Simulation summary

PBEsol run on In3GaAl2Sb6 [#3], Ge-on-In substitution (site 1 of 2), 1/6 substitution (remark: doubtful) finished: energy of substitution = 0.79 eV
PBEsol run on KSmS2 [#166] finished: near-Fermi-level density of states (DOS, window half-width ≈ 0.2 eV) = 2.171 states/eV per atom, avg. Fermi velocity vF = 0.506 10⁵ m/s, electron spin polarization in an energy window around EF = 100 %, largest single-site spin moment (m_max) = 5.229 Bohr magnetons
MVS run on Ta2Ru [Cmcm], neutral Ta vacancy (next to 6 Ru and 8 Ta), 36-atom cell finished: near-Fermi-level density of states (DOS, window half-width ≈ 0.4 eV) = 0.566 states/eV per atom
PBEsol run on Cs5HBr4 [#139] finished: direction-averaged hole mass mh (harmonic mean) = 1.763 mₑ, VRH shear modulus G = 5.72 GPa, E_VRH = 14.76 GPa, second-order elastic constant C11 = 19.31 GPa, second-order elastic constant C12 = 13.06 GPa
vdW-DF2 run on AuCuF6 [#14], (110) face, film thickness 8.6 Å (remark: doubtful: it includes the strain energy of another functional's geometry) finished: surface energy σ = 0.53 J/m^2
LDA run on TaV2Si6 [#21] finished: near-Fermi-level density of states (DOS, window half-width ≈ 0.2 eV) = 0.490 states/eV per atom
r²SCAN run on Sr2ZrGeO6 [#225], Al-on-Ge substitution, 1/4 substitution (remark: doubtful) finished: energy of substitution = -1.51 eV
HISS run on CmCl3 [P63/m], (0001) surface, 8.2 Å film finished: largest single-site spin moment (m_max) = 6.800 Bohr magnetons